First-principles data

Co1 Hg1 S2 in P63/mmc, no. 194 by GGA-PBEsol => formation energy -0.34 eV/atom
Al3 Co2 Pt1 in Cmmm, no. 65 by GGA-PBEsol => formation energy -0.71 eV/atom